the potassium sodium selenide KNaSe3 (Cmc21) was studied in r2SCAN, of the electrons alone, where its refractive index equals 2.560 and its birefringence equals 1.073. Li2CaGeO4 (Pmn21) was studied in r2SCAN, of the electrons alone, at long wavelengths, where its refractive index equals 1.735 and its birefringence equals 0.021. Li6Zr4S11 (C2/m) was studied in r2SCAN, of the electrons alone, at long wavelengths, where its refractive index equals 2.628 and its birefringence equals 0.434. Within r2SCAN, of the electrons alone, at long wavelengths, RbTiF5 (Pmmn) is found to have a refractive index of 1.527 and a birefringence of 0.037. PaSbO4 (I41/amd) was studied in r2SCAN, of the electrons alone, at long wavelengths, where its refractive index equals 2.700 and its birefringence equals 0.071. the rubidium aluminum oxide RbAlO2 (I-42d) was studied in r2SCAN, of the electrons alone, at long wavelengths, where its refractive index equals 1.645 and its birefringence equals 0.007. YAgS2 (P21/c) was studied in r2SCAN, of the electrons alone, at long wavelengths, where its refractive index equals 2.552 and its birefringence equals 0.088. NaSi2BO6 (P43) was studied in PBEsol, of the electrons alone, at long wavelengths, where its refractive index equals 1.597 and its birefringence equals 0.000. Ca2BN2(N3) (C2/m) was studied in r2SCAN, of the electrons alone, at long wavelengths, where its refractive index equals 1.817 and its birefringence equals 0.445. Within r2SCAN, of the electrons alone, at long wavelengths, the yttrium aluminum actinium oxide YAlAc2O6 (Fm-3m) is found to have a refractive index of 2.100 and a birefringence of 0.000. Within r2SCAN, of the electrons alone, at long wavelengths, the lead titanium fluoride PbTiF6 (F-43m) is found to have a refractive index of 1.650 and a birefringence of 0.000. the sodium magnesium tantalum oxide Na3Mg2TaO6 (C2/m) was studied in r2SCAN, of the electrons alone, at long wavelengths, where its refractive index equals 1.788 and its birefringence equals 0.124.